DFT results

monoclinic ZrO2 [P21/c], Rh on Zr's site, charge +1, spin 1, about C1 symmetry by PBEsol on HSE06 geometries → net spin on all the O atoms 0.98 electrons, net spin on all the Rh atoms 1.00 electrons, net spin on all the Zr atoms 0.02 electrons
rutile tin dioxide, defect pair of Sb at the Sn position and Zn at the Sn position, net charge 0, electron spin 1/2, roughly Cs local symmetry by PBEsol on HSE06 geometries → net spin on all the O atoms 1.03 electrons, net spin on all the Sb atoms 0.00 electrons, net spin on all the Sn atoms -0.03 electrons, net spin on all the Zn atoms 0.00 electrons